First-principles data

We ran ωB97X-D3(BJ) on the gas-phase abstraction Ru(C6H6)(chd) + O → Ru(cyclo[CH2CHCHCHCHCH])(C6H6) + OH (chd: 1,3-cyclohexadiene) and found that its entropy change of the reaction at 298 K and 1 bar is 29.1 J/(mol K) and its zero-point energy correction to the reaction enthalpy is -14.3 kJ/mol.
When a free-standing 3.15 nm thick (100) film of PtAl2 (space group Fm-3m) (21 atomic layers, both faces Al-terminated, 300 K, current along [011]) is calculated with r²SCAN (remark: not checked against measurements), the Sharvin conductance per unit width is 30.8 G₀/nm, the ballistic conductance per unit area is 0.759 ×10¹⁵ S/m², the (G_bal/A)/(G_bal/A)_bulk is 0.853 and the CRTA conductivity divided by the bulk value at identical τ is 0.773.
We ran r²SCAN+rVV10 on the etch step Cl(g) → Cl (on its neighbour Si), with the surface's Si-Si parted (the first reaction of Cl• near the Si-Si dimer bond of (*O)(*Si)(*SiCl)SiCl; O inserted in one of its back bonds) on Cl-terminated Si(100)-(2×1), one Cl per dimer atom (A = 1.18 nm² per surface cell) (remark: this method missed its lab check on barriers; another bond may react more easily; no saddle was found; semilocal DFT tends to lower or remove radicals' barriers) and found that its forward activation energy, relative to the initial state (IS) is 0.00 eV.
When the gas-phase addition MoO2Br2 + HF → MoO(OH)Br2F is calculated with r²SCAN-D4//ωB97X-D3(BJ) (remark: not checked against measurements), the enthalpy of reaction at 298 K is -25.9 kJ/mol.
We ran harmonic transition-state theory on RPBE//rev-vdW-DF2 on the elementary step SiHCl3* → SiCl3* + H* on the Ni/Si-terminated NiSi(111) surface precovered by 0.6 iPr-dad nm⁻² (1.54 nm² cell, iPr-dad: 1,4-diisopropyl-1,4-diazabutadiene) (remark: may be too fast, as any rise to the separated fragments isn't counted; the reactant is unbound in this method, so this means little) and found that its log10 of the forward rate coefficient in s⁻¹ at 200 °C is 7.1, its log10 of the forward rate coefficient in s⁻¹ at 300 °C is 7.9 and its log10 of the forward rate coefficient in s⁻¹ at 400 °C is 8.5.
When aluminum substituting for titanium next to yttrium substituting for titanium in anatase TiO2 (charge 0, atom: O with 1 O at 1.50 Å, 1 Al at 1.90 Å, 1 Ti at 2.13 Å and 1 Y at 2.28 Å, 1.9 Å from the defect) is calculated with r²SCAN ΔSCF (remark: such values missed their lab check), the ΔBE(O 1s) vs. defect-free bulk is 2.78 eV, the initial-state contribution to the O 1s core-level shift relative to the perfect crystal is 2.22 eV and the final-state contribution to the O 1s core-level shift relative to the perfect crystal is 0.56 eV.
We ran r²SCAN+rVV10 on the etch step (*O)2SiF2 + CF2(g) → (*O)SiF2-CF2-*O (CF2 inserting into the Si-O back bond; once the site has reacted with 1 HF) on amorphous SiO2 slab carrying 4.1 F atoms per nm² of surface (initial bonds (Å) of one Si at the site: F 1.56, F 1.57, O 1.60, O 1.60, bond broken: 1.60 Å, cell area: 1.45 nm²) (remark: one patch of a glass that a learned potential made; one site of one small amorphous model; the surface is metastable, as it has a lower form) and found that its final-state length of the newly formed Si–C bond is 1.89 Å and its final-state length of the newly formed O–C bond is 1.37 Å.
When the tetragonal polymorph of ZrO2 (P42/nmc) with 3.12% of its cation sites taken by Sr and 6.25% by Nb (fully relaxed, single Zr29Nb2SrO64 SQS) is calculated with LDA (remark: the same calculation in r2SCAN+rVV10 missed its lab check), the ⟨ε^S⟩, static relative permittivity is 38.2, the ε_min^S (static, smallest principal value) is 23.5, the intermediate principal value of the clamped static dielectric tensor is 44.3 and the maximum principal value of the clamped static dielectric tensor (constant strain) is 46.9.
We ran GGA-PBEsol on perovskite BaZrO3 with 1 Y for Zr and 1 Nb for Zr in 8 formula units (lowest arrangement found, stress-free, space group P4/m, pseudocubic axes a ≤ b ≤ c, single domain at 0 K and fixed strain) (remark: not checked against measurements) and found that its secant permittivity along b between ±1 MV/cm is 92.0, its induced dipole moment per unit volume along b in a 1 MV/cm field is 8.05 μC/cm² and its ESD at 1 MV/cm along b is 3.36 J/cm³.
When tetragonal (P42/nmc) ZrO2 with Sc on 12.5% of the cation sites and Mo on 6.25% of the cation sites (stress-free, one quasi-random Zr26Sc4Mo2O64 cell) is calculated with r²SCAN+rVV10, the O effective coordination number is 3.2 and the mean bond length around O is 2.111 Å.
We ran GGA-PBEsol on diffusive transport of oxygen along the Σ3[1-10](111) symmetric tilt GB in tantalum (bcc) (remark: the same calculation in r2SCAN missed its lab check) and found that its sum of migration energy along [1-10] and any defect formation energy is 1.81 eV, its sum of migration energy along [11-2] and any defect formation energy is 1.81 eV, its minimum activation energy over directions, referenced to bulk diffusion is 0.78 eV and its E_a,gb(min) − E_a,bulk + ΔE_seg is 0.16 eV.
We ran rev-vdW-DF2 on r²SCAN+rVV10 geometries on the reaction Si-N + HCl → Si-Cl + H-N of one molecule with one Si-N bond in amorphous Si2N2O network (mean of representative bonds, n = 3) (remark: the same calculation in r2SCAN+rVV10 missed its lab check on reaction energies; a learned potential made the glass; many such bonds gave no path; at some sites the attacked bond doesn't fully break) and found that its ΔE_r with respect to the isolated gas molecule and the empty glass host (exothermic if < 0) is 1.14 eV.